First-principles data

When trigonal magnesium lead tin sulfide (MgPb3Sn2S6) (space group P3m1, No. 156) ((0001) in-plane biaxial strain of -1.5%, no out-of-plane cell relaxation) is calculated with SevenNet-0 (machine-learned potential), the energy difference ΔE with respect to the unstrained lattice is 3.842 meV atom⁻¹ and the average in-plane stress (σ_xx + σ_yy)/2 (tensile > 0) is -1.715 GPa.

We ran CHGNet 0.3.0 (machine-learned potential) on Hf4Fe4Cu2Rh2AlIn3 (space group Fmm2) (-0.5% biaxial strain in the (001) plane) and found that its energy difference ΔE with respect to the unstrained lattice is 0.246 meV atom⁻¹ and its average in-plane stress (σ_xx + σ_yy)/2 (tensile > 0) is -0.506 GPa.

When CoFeBi2O8 (space group Cmmm) (+0.75% biaxial strain in the (100) plane) is calculated with MACE-MPA-0 (machine-learned potential), the energy difference ΔE with respect to the unstrained lattice is 1.209 meV atom⁻¹ and the average in-plane stress (σ_xx + σ_yy)/2 (tensile > 0) is 2.051 GPa.

We ran PBEsol on trigonal Ge4Si7C (space group P3m1, No. 156) ((0001) plane strained biaxially by -0.75%) and found that its energy difference ΔE with respect to the unstrained lattice is 1.441 meV atom⁻¹ and its average in-plane stress (σ_xx + σ_yy)/2 (tensile > 0) is -1.508 GPa.

We ran MACE-MPA-0 (machine-learned potential) on orthorhombic CoNi3Al4 intermetallic (space group Pmmm, No. 47) ((100) plane strained biaxially by -1%) and found that its energy difference ΔE with respect to the unstrained lattice is 1.360 meV atom⁻¹ and its average in-plane stress (σ_xx + σ_yy)/2 (tensile > 0) is -1.784 GPa.

We ran AM05 on Cd3HgS4 (space group R3m) (+1% biaxial strain in the (11-20) plane) and found that its energy difference ΔE with respect to the unstrained lattice is 1.472 meV atom⁻¹ and its average in-plane stress (σ_xx + σ_yy)/2 (tensile > 0) is 0.949 GPa.

When tetragonal LaAsO4 (space group I41/amd, No. 141) ((001) plane strained biaxially by -1%) is calculated with r2SCAN, the energy difference ΔE with respect to the unstrained lattice is 2.125 meV atom⁻¹ and the average in-plane stress (σ_xx + σ_yy)/2 (tensile > 0) is -1.995 GPa.

When stannite-type ZnCu2SiTe4 (uniaxial strain ε = -3% along [110]) is calculated with r2SCAN, the energy difference ΔE with respect to the unstrained lattice is 5.946 meV atom⁻¹ and the uniaxial stress (tension positive) is -2.377 GPa.

We ran r2SCAN+rVV10 on rhombohedral Bi4SSeTe4 (space group R3m, No. 160) (+2% uniaxial deformation along [11-20], cell otherwise fixed) and found that its energy difference ΔE with respect to the unstrained lattice is 2.951 meV atom⁻¹ and its uniaxial stress (tension positive) is 1.466 GPa.

We ran r2SCAN on tetragonal CoPt3Al12 intermetallic (space group P4/mmm, No. 123) ((001) plane strained biaxially by -1.5%) (remark: doubtful) and found that its energy difference ΔE with respect to the unstrained lattice is 6.016 meV atom⁻¹.

When Al3BNP3 (space group Cm) (+2% biaxial strain in the (010) plane, other dimensions held) is calculated with PET-MAD-S 1.6 (machine-learned potential), the energy difference ΔE with respect to the unstrained lattice is 10.19 meV atom⁻¹ and the average in-plane stress (σ_xx + σ_yy)/2 (tensile > 0) is 4.987 GPa.

We ran PET-OMAD-S (machine-learned potential) on tetragonal Nb7Cu intermetallic (space group I4/mmm, No. 139) (under +5.4% shear between [001] and [100]) and found that its energy difference ΔE with respect to the unstrained lattice is 4.230 meV atom⁻¹ and its shear stress component is 1.583 GPa.

We ran LDA on scrutinyite (PbO2) (uniaxial strain ε = -0.8% along [100]) (remark: doubtful: it relaxed to a cell whose proportions differ from the given one's by over 8%) and found that its energy difference ΔE with respect to the unstrained lattice is 0.512 meV atom⁻¹ and its uniaxial stress (tension positive) is -1.510 GPa.

We ran PBEsol on rhombohedral AlLaO3 (under +3.6% shear between [1-100] and [11-20]) and found that its energy difference ΔE with respect to the unstrained lattice is 4.345 meV atom⁻¹ and its shear stress component is 4.073 GPa.

We ran MACE-MPA-0 (machine-learned potential) on tetragonal CrNi2Al3 intermetallic (space group P4/mmm, No. 123) ((001) plane strained biaxially by +2%) (remark: not the ground state) and found that its energy difference ΔE with respect to the unstrained lattice is 2.752 meV atom⁻¹ and its average in-plane stress (σ_xx + σ_yy)/2 (tensile > 0) is 1.841 GPa.

When trigonal CoNi3Cu2 intermetallic (space group P3m1, No. 156) (+2.4% uniaxial deformation along [11-20], cell otherwise fixed) is calculated with PET-OMat-S (machine-learned potential), the energy difference ΔE with respect to the unstrained lattice is 5.739 meV atom⁻¹ and the uniaxial stress (tension positive) is 6.659 GPa.

We ran LDA on hexagonal Cs3Cl2Br (space group P-6m2, No. 187) (uniaxial strain ε = +0.8% along [0001]) and found that its energy difference ΔE with respect to the unstrained lattice is 0.200 meV atom⁻¹ and its uniaxial stress (tension positive) is 0.202 GPa.

We ran HSE06 on tetragonal WNi5Al4 intermetallic (space group P4/mmm, No. 123) ((001) plane strained biaxially by -3%) (remark: doubtful) and found that its energy difference ΔE with respect to the unstrained lattice is 11.19 meV atom⁻¹.

We ran MACE-MPA-0+D3(BJ) (machine-learned potential) on trigonal AlGa7Te3Se5 (space group P3m1, No. 156) ((0001) plane strained biaxially by +0.75%) and found that its energy difference ΔE with respect to the unstrained lattice is 0.774 meV atom⁻¹ and its average in-plane stress (σ_xx + σ_yy)/2 (tensile > 0) is 0.621 GPa.

We ran PBEsol on tetragonal rubidium calcium magnesium antimonide (Rb2CaMgSb2) (space group P-4m2, No. 115) (uniaxial strain ε = -1% along [001]) and found that its energy difference ΔE with respect to the unstrained lattice is 0.309 meV atom⁻¹ and its uniaxial stress (tension positive) is -0.260 GPa.

When Ca2Au2AsSb (space group P3m1) (+3% biaxial strain in the (0001) plane, other dimensions held) is calculated with r2SCAN (remark: doubtful), the energy difference ΔE with respect to the unstrained lattice is 27.36 meV atom⁻¹.

We ran r2SCAN+D3(BJ) on Zn2GeO4 (space group R-3) (-3% uniaxial strain along [0001]) and found that its energy difference ΔE with respect to the unstrained lattice is 6.341 meV atom⁻¹ and its uniaxial stress (tension positive) is -5.112 GPa.

When μ-Co6Ta7 ((0001) plane strained biaxially by -1%) is calculated with EAM (force field), the energy difference ΔE with respect to the unstrained lattice is 2.594 meV atom⁻¹ and the average in-plane stress (σ_xx + σ_yy)/2 (tensile > 0) is -2.899 GPa.

When trigonal ZrAs2O6F2 (space group P-3m1, No. 164) (uniaxial strain ε = +2.4% along [0001]) is calculated with r2SCAN+D3(BJ) (remark: doubtful: it relaxed to a cell whose proportions differ from the given one's by over 8%), the energy difference ΔE with respect to the unstrained lattice is -0.214 meV atom⁻¹ and the uniaxial stress (tension positive) is 0.209 GPa.